DFT results

interstitial O near the interface of amorphous HfO2 on monolayer WS2, 0.3 Å into the monolayer WS2 from interface 1, bonded to 3 Hf at charge +1, bonded to 3 Hf at charge -2 / HISS (remark: one site in one model; one charge is only metastable; includes a wider rearrangement of the stack; the defect moves or rebonds away from this site; not converged with the cell's size; its depth differs with its charge; the same calculation in HSE06 missed its lab check) / (0/-1) charge transition level above the VBM of monolayer WS₂: 2.64 eV